fluorinated ZnO(10-10) in the wurtzite structure, 11.9×10¹⁴ F/cm², ligand transfer F* + ZrCl4 → Cl* + ZrFCl3, which hands Cl to a top Zn atom (originally bonded to 4 F and 1 O), 1.34 nm² surface cell by RPBE//r2SCAN+rVV10 (remark: r2SCAN+rVV10 missed its lab check on barriers; a higher saddle may lie on the way; the surface is metastable, as it has a lower form) → saddle-point energy relative to the separated reactants 0.25 eV, energy barrier of the back reaction from the adsorbed products 0.19 eV